First-principles data

Crystal, Symmetry, Theory, Remark, Result
tetragonal La2MnCu3Ge4, "P-4m2, no. 115", r2SCAN, -, mean Bader charge (La) 1.54 e; mean Bader charge (Mn) 0.52 e; mean Bader charge (Cu) -0.28 e; mean Bader charge (Ge) -0.69 e
cubic HfNbMn4, "F-43m, no. 216", r2SCAN, -, computed band gap with spin-orbit coupling 0.00 eV
tetragonal CaIrPdGa2, "P4/nmm, no. 129", r2SCAN, -, states at the Fermi level 0.36 per eV per atom
rhombohedral Ni2CuAuZn4, "R-3m, no. 166", r2SCAN, -, absorption of a small sphere in water (400 to 700 nm) 22 μm²/μm³; absorption of a small sphere in water (700 to 1350 nm) 4.0 μm²/μm³
orthorhombic UMoC2, "Pnma, no. 62", r2SCAN, "metallic, and in good metals electrons carry most of the heat", bulk over shear modulus 1.69; longitudinal sound speed 6.13 km/s; transverse sound speed 3.52 km/s; mean sound speed 3.91 km/s; Debye temperature 500 K; minimum lattice thermal conductivity 1.3 W/(m K)
monoclinic C13H14MnNO3, "C2, no. 5", r2SCAN+rVV10, -, "electrons per atom (filled shells, N 2p) 3.1; band centre from the valence band top (filled shells, N 2p) -4.78 eV; electrons per atom (filled shells, H 1s) 0.6; band centre from the valence band top (filled shells, H 1s) -5.81 eV; electrons per atom (filled shells, Mn 3d) 5.8; band centre from the valence band top (filled shells, Mn 3d) -1.19 eV"
NdCuSn, P63mc, r2SCAN, -, formation energy -0.7 eV per atom
triclinic PON (phosphorus oxynitride), "P1, no. 1", r2SCAN, -, electron mass (at 9° from [1−10]) 0.74 m_e; electron mass (at 11° from [10−1]) 0.88 m_e; electron mass (at 28° from [111]) 0.96 m_e
tetragonal SrFeF4, "I4/mcm, no. 140", r2SCAN+U, -, Neel temperature 1.2 K; mean field temperature 1.5 K; Curie Weiss temperature -1.8 K; magnon bandwidth 0.21 meV; fastest magnon speed 0.13 km/s; slowest magnon speed 0.08 km/s
monoclinic TlSr2YCl8, "P2/m, no. 10", r2SCAN+rVV10, -, electron density of states mass 14 m_e; effective density of conduction states at 300 K 1.3e+21 per cm³; distance to the next conduction band 0.00 eV; hole mass 1.4 m_e; hole density of states mass 2.7 m_e; effective density of valence states at 300 K 1.1e+20 per cm³
orthorhombic CaCuGe, "Pnma, no. 62", r2SCAN, "metallic, and in good metals electrons carry most of the heat", bulk over shear modulus 1.50; longitudinal sound speed 5.03 km/s; transverse sound speed 2.99 km/s; mean sound speed 3.31 km/s; Debye temperature 369 K; minimum lattice thermal conductivity 0.86 W/(m K)
cubic Cr4Al13Ge4, "F-43m, no. 216", r2SCAN, -, field gradient Vzz (Cr) -2.11 ×10²¹ V/m²; field gradient's asymmetry (Cr) 0.00; quadrupole coupling size (Cr) 7.65 MHz; highest NQR line (Cr) 3.83 MHz; field gradient Vzz (Ge) -17.7 ×10²¹ V/m²; field gradient's asymmetry (Ge) 0.00